Computed values

- Mg2CaAs2 (space group P-3m1): SevenNet-l3i5+D3(BJ) (machine-learned potential) GH 32.48 GPa, Hill Young's modulus EH 81.94 GPa, elastic tensor component C11 101.2 GPa, elastic tensor component C12 40.62 GPa, elastic tensor component C13 37.31 GPa, elastic tensor component C33 84.55 GPa